Computed values

Q: What does HSE06 on r²SCAN geometries give for an O atom (bonded to 4 In at 2.08 to 2.39 Å) in amorphous indium zinc oxide with an atomic In:Zn ratio of 5:1 (quenched, defect-free, sample ID 3) (remark: such values missed their lab check; a learned potential made the glass)?
A: The quadrupole coupling C_Q of ¹⁷O is -1.66 MHz.